[MACE-MPA-0 (machine-learned potential)] CaLa₂ZrO₆(101̄0) slab in R3̄, 5.2 Å thin film: surface energy = 0.96 J/m2
[PBEsol+SOC] PrTeCl(100) slab in P4/nmm, 4.4 Å thin film: magnetic moment = 0.66 μB/atom
[hybrid DFT (HSE06)] La₂Au₄Zn₂AlGa in C222: density of states within about 0.4 eV of the Fermi level = 0.523 states/eV per atom, energy of mixing from LaAu2ZnAl and LaAu2ZnGa in the I-4m2 structure = -1.784 meV/atom
[DFT (r2SCAN)] Ti₃Sb(111) slab in Pm3̄m, 11.8 Å thin film: work function = 4.11 eV
[hybrid DFT (HSE06)] ferroelectric LiTaO3 in R3c, As substituting for Li, 1 in 8 (remark: doubtful: it includes the strain energy of another functional's geometry): substitution energy = 6.54 eV
[DFT (LDA)] MnAlSi in Pnma, (010) surface, 9.1 Å film: work function = 4.27 eV
[HSE03] CuAgHfP₂ in Cm: density of states within about 0.4 eV of the Fermi level = 0.084 states/eV per atom
[WC] Ti₅Se₄ in I4/m: density of states within about 0.4 eV of the Fermi level = 0.786 states/eV per atom
[WC] CaPt₃Cu₂ in P6/mmm: density of states within about 0.4 eV of the Fermi level = 0.573 states/eV per atom
[PET-OMAD-S (machine-learned potential)] La₃Pt₄Zn₃Cd in Cm: volume = 20.6 Å³/atom
[DFT (PBEsol)] La2Ir in P-3m1, neutral H interstitial, 27-atom cell, La-rich: formation energy = -0.68 eV
[r2SCAN+D3(BJ)-ATM] MgCuP in P6₃mc: formation energy = -0.48 eV/atom
[SevenNet-0 (machine-learned potential)] Ca8PtIn2 in C2/m: volume = 31.9 Å³/atom
[SOGGA] IrPTe in Pmn21, (010) surface, 19.6 Å film: surface energy = 1.55 J/m2
[DFT (LDA)] CdS in Pmmn, (010) surface, 19.1 Å film (remark: doubtful: it includes the strain energy of another functional's geometry): surface energy = 0.35 J/m2
[r2SCAN+rVV10] CuAl2-type AgIn₂, gold on the indium site, 1 of 16 replaced: substitution energy = 0.12 eV